Simulation summary

ordered Sn1.5Si1.5N4 [C2]
functional: HSE06@PBE
computed band-gap energy: 2.6 eV

CdSnSb2 [P3m1], +3% strain applied along the [0001] axis
functional: PBE+rVV10L
computed band-gap energy: 0.0 eV